First-principles data

formula & space group & theory & remark & result \\
\hline
Ag2CdSiSeS3 & Cm & HSE06 & - & calculated smallest direct gap 2.00 eV \\
BaO2·8H2O & C2/c & HSE06 & - & calculated smallest direct gap 5.57 eV \\
Ca2HfO4 & Pbca & r²SCAN & - & calculated smallest direct gap 5.04 eV \\
SrTi(PO4)2 & C2/c & HSE06 & - & calculated smallest direct gap 4.56 eV \\
ZnAlAsSe & R3m & HSE06 & - & calculated smallest direct gap 2.47 eV \\
AlGeTe3 & P-31m & HSE06 & - & calculated smallest direct gap 1.86 eV; density ρ 4.95 g/cc; decomposition energy ΔEd (compound minus competing phases) 1 meV per atom \\
Bi2AlS4Br & Pm & HSE06 & - & calculated smallest direct gap 2.67 eV \\
Ba2Lu2O5 & Ima2 & HSE06 & - & calculated smallest direct gap 3.80 eV; calculated SOC-corrected band gap 3.75 eV \\
Na3GeTe3 & P21/c & HSE06 & - & calculated smallest direct gap 2.06 eV \\
InCrO3 & R3c & HSE06 & - & calculated smallest direct gap 3.70 eV \\
Ho6OsO12 & R-3 & HSE06 & 4f levels left out & calculated smallest direct gap 1.36 eV \\
MgAu2(SO4)4 & Fdd2 & HSE06 & - & calculated smallest direct gap 3.73 eV; calculated SOC-corrected band gap 3.79 eV; density ρ 4.14 g/cc; decomposition energy ΔEd (compound minus competing phases) -1 meV per atom \\